Computed values

[PBEsol] GaAlAsSb [Pmm2], on the lattice of GaAlPSb: lowest q = 0 optical phonon frequency ν_opt (minus sign if imaginary) = 53.87 cm⁻¹
[PW91] LaH2F [P6/mmm]: lowest q = 0 optical phonon frequency ν_opt (minus sign if imaginary) = 74.67 cm⁻¹
[LDA] Al4Sr [I4/mmm], +1.6% biaxial strain in the (100) plane, other dimensions held: lowest q = 0 optical phonon frequency ν_opt (minus sign if imaginary) = 54.85 cm⁻¹
[PBE] CuMgSrAs2 [P3m1]: lowest q = 0 optical phonon frequency ν_opt (minus sign if imaginary) = 86.21 cm⁻¹